Ni2In (Cmcm) (uniaxial [100] strain of +3%) was studied in PET-MAD-S 1.6 (machine-learned potential), where its ΔE vs. the undeformed cell equals 2.921 meV/atom and its tension-positive uniaxial stress equals 2.426 GPa.
Within LDA, SnGe2SeTe2 (Cm) (-1.5% uniaxial strain along [010]) is found to have a ΔE vs. the undeformed cell of 1.359 meV/atom and a tension-positive uniaxial stress of -1.110 GPa.
Within PET-OMAD-S (machine-learned potential), Au4Cu3In (I4/mmm) (uniaxial [100] strain of +0.8%) is found to have a ΔE vs. the undeformed cell of 0.141 meV/atom and a tension-positive uniaxial stress of 0.387 GPa.
Within MACE-MPA-0 (machine-learned potential), Nb2AlN (P63/mmc) (biaxial ε∥ = +2.4%, (10-10) plane) is found to have a ΔE vs. the undeformed cell of 10.90 meV/atom and an average of the two in-plane principal stresses (tension taken as positive) of 5.377 GPa.
Within PBEsol, Cs3RbOI2 (Immm) ((001) in-plane biaxial strain of +2%, no out-of-plane cell relaxation) is found to have a ΔE vs. the undeformed cell of 2.827 meV/atom and an average of the two in-plane principal stresses (tension taken as positive) of 0.508 GPa.
K6Fe2O5 (Cm) (+0.8% uniaxial strain along [001]) was studied in SevenNet-l3i5 (machine-learned potential), where its ΔE vs. the undeformed cell equals 0.119 meV/atom and its tension-positive uniaxial stress equals 0.218 GPa.
Within MACE-MPA-0 (machine-learned potential), La3Cu2Ge4 (C2/m) (uniaxial [100] strain of +1.2%) is found to have a ΔE vs. the undeformed cell of 0.969 meV/atom and a tension-positive uniaxial stress of 1.131 GPa.
TiCo4Pt (F-43m) ((111) in-plane biaxial strain of -1.5%, no out-of-plane cell relaxation) was studied in EAM (force field), where its ΔE vs. the undeformed cell equals 8.651 meV/atom and its average of the two in-plane principal stresses (tension taken as positive) equals -7.613 GPa.
ordered Bi2Se1.5Te1.5 (R3m) (+2.4% strain along [11-20], no Poisson relaxation) was studied in rev-vdW-DF2, where its ΔE vs. the undeformed cell equals 4.051 meV/atom and its tension-positive uniaxial stress equals 1.686 GPa.
Within PET-MAD-S 1.6 (machine-learned potential), Ba3Sn5 (Cmcm) (biaxial ε∥ = +2%, (001) plane) is found to have a ΔE vs. the undeformed cell of 4.942 meV/atom and an average of the two in-plane principal stresses (tension taken as positive) of 1.060 GPa.
h-boron nitride (P63/mmc) (biaxial ε∥ = -4.5%, (0001) plane) was studied in GFN1-xTB (tight binding), where its ΔE vs. the undeformed cell equals 144.9 meV/atom and its average of the two in-plane principal stresses (tension taken as positive) equals -62.61 GPa.
ordered PbS0.4Se0.2Te0.4 (I4mm) (biaxial ε∥ = +2.4%, (110) plane) was studied in MACE-MPA-0 (machine-learned potential), where its ΔE vs. the undeformed cell equals 7.976 meV/atom and its average of the two in-plane principal stresses (tension taken as positive) equals 1.551 GPa.
Ba2TiSnO6 (P4/mmm) (uniaxial [001] strain of -0.75%) was studied in PET-OMat-S (machine-learned potential), where its ΔE vs. the undeformed cell equals 0.549 meV/atom and its tension-positive uniaxial stress equals -1.691 GPa.
CrFeIr2 (Pmmm) (biaxial ε∥ = +3%, (001) plane) was studied in MACE-MPA-0 (machine-learned potential), where its ΔE vs. the undeformed cell equals 38.68 meV/atom and its average of the two in-plane principal stresses (tension taken as positive) equals 14.21 GPa.
Within MACE-MPA-0 (machine-learned potential), BaMg2LaFe (P4/mmm) (biaxial ε∥ = +2%, (001) plane) is found to have a ΔE vs. the undeformed cell of 4.530 meV/atom and an average of the two in-plane principal stresses (tension taken as positive) of 1.208 GPa.
Within SevenNet-0 (machine-learned potential), tetragonal BaTiO3 (P4mm) (+1.8% shear strain between [100] and [001]) is found to have a ΔE vs. the undeformed cell of 0.328 meV/atom and a shear component of the stress tensor of 1.088 GPa.
SnGe4Si7 (P3m1) (biaxial ε∥ = -1.5%, (0001) plane) was studied in vdW-DF2, where its ΔE vs. the undeformed cell equals 4.844 meV/atom and its average of the two in-plane principal stresses (tension taken as positive) equals -2.214 GPa.
Within SevenNet-0 (machine-learned potential), Mn13Fe3 (Amm2) (+1.2% biaxial strain in the (100) plane) is found to have a ΔE vs. the undeformed cell of 1.215 meV/atom and an average of the two in-plane principal stresses (tension taken as positive) of 1.498 GPa.
Within PET-OMAD-S+D3(BJ) (machine-learned potential), ordered In0.4Ga0.6As0.4Sb0.6 (R3m) (biaxial ε∥ = +0.8%, (0001) plane) is found to have a ΔE vs. the undeformed cell of 1.151 meV/atom and an average of the two in-plane principal stresses (tension taken as positive) of 0.826 GPa.
ordered In0.5Ga0.5P0.5As0.5 (Cm) (uniaxial [001] strain of +2%) was studied in r2SCAN, where its ΔE vs. the undeformed cell equals 3.020 meV/atom and its tension-positive uniaxial stress equals 2.011 GPa.
lanthanum yttrium oxide (Imma) (biaxial ε∥ = +1%, (100) plane) was studied in PET-OMat-S (machine-learned potential), where its ΔE vs. the undeformed cell equals 2.480 meV/atom and its average of the two in-plane principal stresses (tension taken as positive) equals 2.497 GPa.
Within PBEsol, ZrSnSe2S2 (P-4) (biaxial ε∥ = +0.8%, (110) plane) is found to have a ΔE vs. the undeformed cell of 0.186 meV/atom and an average of the two in-plane principal stresses (tension taken as positive) of 0.230 GPa.
Within r2SCAN, Cr3Rh4 (I4/mmm) (+1.5% biaxial strain in the (001) plane) (remark: doubtful) is found to have a ΔE vs. the undeformed cell of 7.539 meV/atom.
RuIn3 (P42/mnm) (uniaxial [100] strain of +1%) was studied in PET-MAD-S 1.6 (machine-learned potential), where its ΔE vs. the undeformed cell equals 0.808 meV/atom and its tension-positive uniaxial stress equals 1.149 GPa.
ordered LuSc3Sb0.5As3.5 (Imm2) (uniaxial [010] strain of +1%) was studied in SG4, where its ΔE vs. the undeformed cell equals 1.010 meV/atom and its tension-positive uniaxial stress equals 1.705 GPa.
Within r2SCAN, Mg3Pd4Ga2 (P-3m1) (-1.2% biaxial strain in the (0001) plane) (remark: doubtful) is found to have a ΔE vs. the undeformed cell of 3.162 meV/atom.
Within r2SCAN, cubic zinc selenide (shear strain of +3.6% between the [110] and [001] directions) is found to have a ΔE vs. the undeformed cell of 3.820 meV/atom and a shear component of the stress tensor of 1.513 GPa.
Ga4BPAs4 (Imm2) (biaxial ε∥ = +1%, (100) plane) was studied in vdW-DF3-opt2, where its ΔE vs. the undeformed cell equals 1.841 meV/atom and its average of the two in-plane principal stresses (tension taken as positive) equals 1.661 GPa.
Ba2ZnSeO6 (Fm-3m) (-1.2% uniaxial strain along [001]) was studied in SevenNet-0 (machine-learned potential), where its ΔE vs. the undeformed cell equals -6.450 meV/atom and its tension-positive uniaxial stress equals 1.782 GPa.
Within rVV10, Ru2CoPt4Cu (P4/mmm) (biaxial ε∥ = -1.5%, (001) plane) is found to have a ΔE vs. the undeformed cell of 6.609 meV/atom and an average of the two in-plane principal stresses (tension taken as positive) of -5.091 GPa.
cadmium cyanamide (R-3m) (biaxial ε∥ = -0.8%, (0001) plane) was studied in r2SCAN, where its ΔE vs. the undeformed cell equals 0.881 meV/atom and its average of the two in-plane principal stresses (tension taken as positive) equals -1.091 GPa.
Within PET-OMat-S (machine-learned potential), H4MnAs3NS6 (R3) ((0001) in-plane biaxial strain of +2.25%, no out-of-plane cell relaxation) is found to have a ΔE vs. the undeformed cell of 3.476 meV/atom and an average of the two in-plane principal stresses (tension taken as positive) of 1.215 GPa.